Relaxed structures from a DFT study of IrAl3 (P63/mmc); Na3As-type structure, in tension along [2-1-10]

They can include metastable forms, forms that only their symmetry keeps from distorting, and reference structures, such as a clean host or a free molecule. Many lattices were held, and may come from another functional.

The crystal (IrAl3), relaxed in r2SCAN with its tensile strain held at 1% and its other strains free:
{"group": "Cmcm", "cell": {"a": 4.31, "b": 7.34, "c": 7.734}, "sites": [["Al", "4c", 0, 0.0016, 0.25], ["Al", "8f", 0, 0.3323, 0.5798], ["Ir", "4c", 0, 0.3369, 0.25]]}

The crystal (IrAl3), relaxed in r2SCAN with its tensile strain held at 2.5% and its other strains free:
{"group": "Cmcm", "cell": {"a": 4.374, "b": 7.278, "c": 7.728}, "sites": [["Al", "4c", 0, 0.0036, 0.25], ["Al", "8f", 0, 0.331, 0.5796], ["Ir", "4c", 0, 0.3414, 0.25]]}

The crystal (IrAl3), relaxed in r2SCAN with its tensile strain held at 5% and its other strains free:
{"group": "Cmcm", "cell": {"a": 4.481, "b": 7.205, "c": 7.718}, "sites": [["Al", "4c", 0, 0.0063, 0.25], ["Al", "8f", 0, 0.3293, 0.579], ["Ir", "4c", 0, 0.3473, 0.25]]}

The crystal (IrAl3), relaxed in r2SCAN with its tensile strain held at 7.5% and its other strains free:
{"group": "Cmcm", "cell": {"a": 4.587, "b": 7.151, "c": 7.706}, "sites": [["Al", "4c", 0, 0.0082, 0.75], ["Al", "8f", 0, 0.3281, 0.0784], ["Ir", "4c", 0, 0.3516, 0.75]]}

The crystal (IrAl3), relaxed in r2SCAN with its tensile strain held at 10% and its other strains free:
{"group": "Cmcm", "cell": {"a": 4.694, "b": 7.109, "c": 7.695}, "sites": [["Al", "4c", 0, 0.49, 0.75], ["Al", "8f", 0, 0.1729, 0.0776], ["Ir", "4c", 0, 0.1449, 0.75]]}

The crystal (IrAl3), relaxed in r2SCAN with its tensile strain held at 12.5% and its other strains free:
{"group": "Cmcm", "cell": {"a": 4.801, "b": 7.078, "c": 7.684}, "sites": [["Al", "4c", 0, 0.0115, 0.25], ["Al", "8f", 0, 0.3262, 0.5767], ["Ir", "4c", 0, 0.358, 0.25]]}

The crystal (IrAl3), relaxed in r2SCAN with its tensile strain held at 15% and its other strains free:
{"group": "Cmcm", "cell": {"a": 4.907, "b": 7.048, "c": 7.673}, "sites": [["Al", "4c", 0, 0.0133, 0.25], ["Al", "8f", 0, 0.3254, 0.576], ["Ir", "4c", 0, 0.361, 0.25]]}

The crystal (IrAl3), relaxed in r2SCAN with its tensile strain held at 17.5% and its other strains free:
{"group": "Cmcm", "cell": {"a": 5.014, "b": 7.024, "c": 7.651}, "sites": [["Al", "4c", 0, 0.0147, 0.75], ["Al", "8f", 0, 0.3247, 0.0754], ["Ir", "4c", 0, 0.3634, 0.75]]}

The crystal (IrAl3), relaxed in r2SCAN with its tensile strain held at 20% and its other strains free:
{"group": "Cmcm", "cell": {"a": 5.121, "b": 7.01, "c": 7.616}, "sites": [["Al", "4c", 0, 0.0162, 0.25], ["Al", "8f", 0, 0.3238, 0.5751], ["Ir", "4c", 0, 0.3654, 0.25]]}

The crystal (IrAl3), relaxed in r2SCAN with its tensile strain held at 25% and its other strains free:
{"group": "Cmcm", "cell": {"a": 5.334, "b": 6.981, "c": 7.553}, "sites": [["Al", "4c", 0, 0.0194, 0.25], ["Al", "8f", 0, 0.3213, 0.5744], ["Ir", "4c", 0, 0.3696, 0.25]]}

The crystal (IrAl3), relaxed in r2SCAN with its tensile strain held at 27.5% and its other strains free:
{"group": "Cmcm", "cell": {"a": 5.441, "b": 6.966, "c": 7.526}, "sites": [["Al", "4c", 0, 0.0208, 0.25], ["Al", "8f", 0, 0.3201, 0.5739], ["Ir", "4c", 0, 0.3713, 0.25]]}

The crystal (IrAl3), relaxed in r2SCAN with its tensile strain held at 22.5% and its other strains free:
{"group": "Cmcm", "cell": {"a": 5.228, "b": 6.995, "c": 7.583}, "sites": [["Al", "4c", 0, 0.0179, 0.75], ["Al", "8f", 0, 0.3226, 0.0748], ["Ir", "4c", 0, 0.3677, 0.75]]}

The crystal (IrAl3), relaxed in PBEsol with its tensile strain held at 1% and its other strains free:
{"group": "Cmcm", "cell": {"a": 4.312, "b": 7.339, "c": 7.732}, "sites": [["Al", "4c", 0, 0.4982, 0.75], ["Al", "8f", 0, 0.1678, 0.0792], ["Ir", "4c", 0, 0.1628, 0.75]]}

The crystal (IrAl3), relaxed in PBEsol with its tensile strain held at 2.5% and its other strains free:
{"group": "Cmcm", "cell": {"a": 4.376, "b": 7.27, "c": 7.727}, "sites": [["Al", "4c", 0, 0.4959, 0.25], ["Al", "8f", 0, 0.1694, 0.579], ["Ir", "4c", 0, 0.1576, 0.25]]}

The crystal (IrAl3), relaxed in PBEsol with its tensile strain held at 5% and its other strains free:
{"group": "Cmcm", "cell": {"a": 4.482, "b": 7.193, "c": 7.717}, "sites": [["Al", "4c", 0, 0.0073, 0.75], ["Al", "8f", 0, 0.3284, 0.0783], ["Ir", "4c", 0, 0.349, 0.75]]}

The crystal (IrAl3), relaxed in PBEsol with its tensile strain held at 7.5% and its other strains free:
{"group": "Cmcm", "cell": {"a": 4.589, "b": 7.139, "c": 7.704}, "sites": [["Al", "4c", 0, 0.0093, 0.75], ["Al", "8f", 0, 0.327, 0.0776], ["Ir", "4c", 0, 0.3536, 0.75]]}

The crystal (IrAl3), relaxed in PBEsol with its tensile strain held at 10% and its other strains free:
{"group": "Cmcm", "cell": {"a": 4.696, "b": 7.096, "c": 7.692}, "sites": [["Al", "4c", 0, 0.4887, 0.25], ["Al", "8f", 0, 0.1742, 0.5769], ["Ir", "4c", 0, 0.1424, 0.25]]}

The crystal (IrAl3), relaxed in PBEsol with its tensile strain held at 12.5% and its other strains free:
{"group": "Cmcm", "cell": {"a": 4.803, "b": 7.063, "c": 7.681}, "sites": [["Al", "4c", 0, 0.0131, 0.75], ["Al", "8f", 0, 0.3247, 0.0761], ["Ir", "4c", 0, 0.361, 0.75]]}

The crystal (IrAl3), relaxed in PBEsol with its tensile strain held at 15% and its other strains free:
{"group": "Cmcm", "cell": {"a": 4.909, "b": 7.034, "c": 7.666}, "sites": [["Al", "4c", 0, 0.0148, 0.25], ["Al", "8f", 0, 0.3237, 0.5752], ["Ir", "4c", 0, 0.3637, 0.25]]}

The crystal (IrAl3), relaxed in PBEsol with its tensile strain held at 17.5% and its other strains free:
{"group": "Cmcm", "cell": {"a": 5.016, "b": 7.015, "c": 7.637}, "sites": [["Al", "4c", 0, 0.4835, 0.75], ["Al", "8f", 0, 0.1775, 0.0746], ["Ir", "4c", 0, 0.1334, 0.75]]}

The crystal (IrAl3), relaxed in PBEsol with its tensile strain held at 20% and its other strains free:
{"group": "Cmcm", "cell": {"a": 5.123, "b": 7.001, "c": 7.601}, "sites": [["Al", "4c", 0, 0.0185, 0.25], ["Al", "8f", 0, 0.3211, 0.5743], ["Ir", "4c", 0, 0.3693, 0.25]]}

The crystal (IrAl3), relaxed in PBEsol with its tensile strain held at 22.5% and its other strains free:
{"group": "Cmcm", "cell": {"a": 5.229, "b": 6.99, "c": 7.564}, "sites": [["Al", "4c", 0, 0.0205, 0.25], ["Al", "8f", 0, 0.3196, 0.5739], ["Ir", "4c", 0, 0.3717, 0.25]]}

The crystal (IrAl3), relaxed in PBEsol with its tensile strain held at 27.5% and its other strains free:
{"group": "Cmcm", "cell": {"a": 5.443, "b": 6.953, "c": 7.526}, "sites": [["Al", "4c", 0, 0.0237, 0.25], ["Al", "8f", 0, 0.3168, 0.5727], ["Ir", "4c", 0, 0.3759, 0.25]]}

The crystal (IrAl3), relaxed in PBEsol with its tensile strain held at 30% and its other strains free:
{"group": "Cmcm", "cell": {"a": 5.55, "b": 6.937, "c": 7.505}, "sites": [["Al", "4c", 0, 0.0253, 0.25], ["Al", "8f", 0, 0.3156, 0.5722], ["Ir", "4c", 0, 0.3778, 0.25]]}

The crystal (IrAl3), relaxed in PBEsol with its tensile strain held at 32.5% and its other strains free:
{"group": "Cmcm", "cell": {"a": 5.656, "b": 6.924, "c": 7.488}, "sites": [["Al", "4c", 0, 0.027, 0.75], ["Al", "8f", 0, 0.3143, 0.0717], ["Ir", "4c", 0, 0.3797, 0.75]]}

The crystal (IrAl3), relaxed in PBEsol with its tensile strain held at 25% and its other strains free:
{"group": "Cmcm", "cell": {"a": 5.336, "b": 6.974, "c": 7.541}, "sites": [["Al", "4c", 0, 0.4779, 0.25], ["Al", "8f", 0, 0.1818, 0.5734], ["Ir", "4c", 0, 0.1261, 0.25]]}

The crystal (IrAl3), relaxed in RPBE with its tensile strain held at 1% and its other strains free:
{"group": "Cmcm", "cell": {"a": 4.362, "b": 7.422, "c": 7.828}, "sites": [["Al", "4c", 0, 0.4982, 0.25], ["Al", "8f", 0, 0.1678, 0.5791], ["Ir", "4c", 0, 0.1626, 0.25]]}

The crystal (IrAl3), relaxed in RPBE with its tensile strain held at 2.5% and its other strains free:
{"group": "Cmcm", "cell": {"a": 4.427, "b": 7.352, "c": 7.823}, "sites": [["Al", "4c", 0, 0.4957, 0.75], ["Al", "8f", 0, 0.1694, 0.0789], ["Ir", "4c", 0, 0.1572, 0.75]]}

The crystal (IrAl3), relaxed in RPBE with its tensile strain held at 5% and its other strains free:
{"group": "Cmcm", "cell": {"a": 4.535, "b": 7.274, "c": 7.812}, "sites": [["Al", "4c", 0, 0.4927, 0.75], ["Al", "8f", 0, 0.1715, 0.0783], ["Ir", "4c", 0, 0.1506, 0.75]]}

The crystal (IrAl3), relaxed in RPBE with its tensile strain held at 7.5% and its other strains free:
{"group": "Cmcm", "cell": {"a": 4.643, "b": 7.22, "c": 7.801}, "sites": [["Al", "4c", 0, 0.4905, 0.25], ["Al", "8f", 0, 0.1729, 0.5775], ["Ir", "4c", 0, 0.1459, 0.25]]}

The crystal (IrAl3), relaxed in RPBE with its tensile strain held at 10% and its other strains free:
{"group": "Cmcm", "cell": {"a": 4.751, "b": 7.178, "c": 7.79}, "sites": [["Al", "4c", 0, 0.4885, 0.75], ["Al", "8f", 0, 0.1741, 0.0768], ["Ir", "4c", 0, 0.1419, 0.75]]}

The crystal (IrAl3), relaxed in RPBE with its tensile strain held at 12.5% and its other strains free:
{"group": "Cmcm", "cell": {"a": 4.859, "b": 7.143, "c": 7.777}, "sites": [["Al", "4c", 0, 0.0132, 0.25], ["Al", "8f", 0, 0.3249, 0.576], ["Ir", "4c", 0, 0.3613, 0.25]]}

The crystal (IrAl3), relaxed in RPBE with its tensile strain held at 15% and its other strains free:
{"group": "Cmcm", "cell": {"a": 4.967, "b": 7.116, "c": 7.761}, "sites": [["Al", "4c", 0, 0.0148, 0.25], ["Al", "8f", 0, 0.3239, 0.5752], ["Ir", "4c", 0, 0.3641, 0.25]]}

The crystal (IrAl3), relaxed in RPBE with its tensile strain held at 17.5% and its other strains free:
{"group": "Cmcm", "cell": {"a": 5.074, "b": 7.096, "c": 7.732}, "sites": [["Al", "4c", 0, 0.4836, 0.75], ["Al", "8f", 0, 0.1771, 0.0747], ["Ir", "4c", 0, 0.1333, 0.75]]}

The crystal (IrAl3), relaxed in RPBE with its tensile strain held at 20% and its other strains free:
{"group": "Cmcm", "cell": {"a": 5.182, "b": 7.082, "c": 7.697}, "sites": [["Al", "4c", 0, 0.0182, 0.25], ["Al", "8f", 0, 0.3216, 0.5744], ["Ir", "4c", 0, 0.3691, 0.25]]}

The crystal (IrAl3), relaxed in RPBE with its tensile strain held at 22.5% and its other strains free:
{"group": "Cmcm", "cell": {"a": 5.29, "b": 7.071, "c": 7.659}, "sites": [["Al", "4c", 0, 0.48, 0.25], ["Al", "8f", 0, 0.1798, 0.5741], ["Ir", "4c", 0, 0.1287, 0.25]]}

The crystal (IrAl3), relaxed in RPBE with its tensile strain held at 27.5% and its other strains free:
{"group": "Cmcm", "cell": {"a": 5.506, "b": 7.035, "c": 7.621}, "sites": [["Al", "4c", 0, 0.0229, 0.25], ["Al", "8f", 0, 0.3177, 0.573], ["Ir", "4c", 0, 0.3751, 0.25]]}

The crystal (IrAl3), relaxed in RPBE with its tensile strain held at 30% and its other strains free:
{"group": "Cmcm", "cell": {"a": 5.614, "b": 7.019, "c": 7.602}, "sites": [["Al", "4c", 0, 0.0245, 0.25], ["Al", "8f", 0, 0.3165, 0.5725], ["Ir", "4c", 0, 0.3769, 0.25]]}

The crystal (IrAl3), relaxed in RPBE with its tensile strain held at 32.5% and its other strains free:
{"group": "Cmcm", "cell": {"a": 5.722, "b": 7.005, "c": 7.585}, "sites": [["Al", "4c", 0, 0.474, 0.75], ["Al", "8f", 0, 0.1847, 0.0721], ["Ir", "4c", 0, 0.1215, 0.75]]}

The crystal (IrAl3), relaxed in RPBE with its tensile strain held at 25% and its other strains free:
{"group": "Cmcm", "cell": {"a": 5.398, "b": 7.055, "c": 7.636}, "sites": [["Al", "4c", 0, 0.4786, 0.75], ["Al", "8f", 0, 0.181, 0.0736], ["Ir", "4c", 0, 0.1268, 0.75]]}
